Simulation summary

## hydroxylated α-Al2O3(0001), with 15.3 bridging OH per nm², surface O atom (bonded to 2 Al, and to Al of the adsorbate; accepting an H bond from O; level with the adsorbate-free surface's top heavy atom) beside reacted AlMe (turned into CH4Al (with H from the slab, on O)), coverage 0.73 per nm²
r2SCAN+rVV10 results
remark: other products may be lower
shortest bond length O-Al: 1.80 Å
longest bond length O-Al: 1.92 Å
bond length O-Al (to the adsorbate): 1.75 Å
hydrogen-bond length from H to its acceptor (accepted from O): 2.15 Å